DFT results

CrIrO4 (I41md) by DFT (r2SCAN) => shear modulus 109 GPa, Young's modulus 286 GPa
In3AuPd4 (P4/mmm) by r2SCAN+rVV10 => shear modulus 29 GPa, Young's modulus 82 GPa